Simulation summary

Within DFT-r2SCAN, intermetallic PtAl₂ (space group Fm-3m) (CaF2 prototype, tensile axis ∥ [111], constant hydrostatic P = 8 GPa, other σij relaxed, σ = ε = 0 under pressure alone) (remark: past the first instability in r2SCAN) is found to have a length of the most stretched Pt–Al bond at 10% tensile strain of 2.639 Å, a length of the most stretched Pt–Al bond at 12.5% tensile strain of 2.676 Å, a length of the most stretched Pt–Al bond at 15% tensile strain of 2.721 Å, a length of the most stretched Pt–Al bond at 17.5% tensile strain of 2.771 Å, a length of the most stretched Pt–Al bond at 18.8% tensile strain of 2.795 Å and a length of the most stretched Pt–Al bond at 20% tensile strain of 2.820 Å.